First-principles data

(010) BaZnGa surface (space group Pnma), thickness t = 9.7 Å by vdW-DF2 → WF 2.86 eV
(0001) La2O3-type uranium sesquinitride surface, thickness t = 5.7 Å by MS1 → WF 3.77 eV
Ge3Te4, (001) film, about 12 Å thick, with Se for the outermost Te by r2SCAN → WF 5.22 eV
(100) SrPdSb surface (space group I4₁md), thickness t = 11.2 Å by r2SCAN+SOC → WF 3.45 eV